Computed values

## Sr3As2 in R-3c, #167
DFT (PBEsol) results
remark: doubtful
hole effective mass mh* harmonically averaged over directions: 1.119 m0

## InSbSSe2 in P3m1, #156
DFT (r2SCAN) results
hole effective mass mh* harmonically averaged over directions: 0.530 m0

## B2SbAs in Cm, #8, +3% axial strain along [100] at fixed cross-section
DFT (PBEsol) results
hole effective mass mh* harmonically averaged over directions: 0.288 m0
uniaxial stress (tension positive): 7.441 GPa

## Ba5Hf4O13 in I4/mmm, +2% uniaxial strain along [001]
DFT (PBEsol) results
hole effective mass mh* harmonically averaged over directions: 1.557 m0
elastic strain energy: 4.013 meV atom⁻¹
uniaxial stress (tension positive): 4.406 GPa

## InAl4As4Sb in I-4m2, #119, +2.4% (001) biaxial strain, out-of-plane dimension fixed
DFT (PBEsol) results
hole effective mass mh* harmonically averaged over directions: 0.143 m0
elastic strain energy: 12.31 meV atom⁻¹
mean in-plane stress (negative in compression): 3.130 GPa

## CsKPb2As2 in P3m1, #156
DFT (LDA) results
hole effective mass mh* harmonically averaged over directions: 0.385 m0

## Mg2Ge3ZnO6 in Pm, #6
DFT (LDA) results
hole effective mass mh* harmonically averaged over directions: 1.202 m0

## fcc Ar in Fm-3m, #225, external pressure of 4 GPa
DFT (LDA) results
remark: doubtful
hole effective mass mh* harmonically averaged over directions: 1.307 m0